adsorbed Co(CO)2(NO) on Co/Si-terminated CoSi(100) by rev-vdW-DF2 (remark: some starts fell apart, so it may be short-lived) -> shortest bond from adsorbate Co to surface Si 2.33 Å, shortest bond from adsorbate Co to surface Co 2.56 Å, shortest bond from adsorbate C to surface Co 1.92 Å, shortest bond from adsorbate N to surface Co 1.81 Å, longest Co-C bond length within the adsorbate 1.91 Å, longest C-O bond length within the adsorbate 1.18 Å
Co(Me-amd)2 adsorbed on Si-terminated CoSi2(111), Me-amd: N,N'-dimethylacetamidinate by rev-vdW-DF2 -> shortest bond from adsorbate Co to surface Si 2.19 Å, shortest bond from adsorbate Co to surface Co 2.57 Å, shortest bond from adsorbate N to surface Si 1.83 Å, longest C-N bond length within the adsorbate 1.46 Å, C-C bond length within the adsorbate 1.50 Å, longest Co-N bond length within the adsorbate 2.01 Å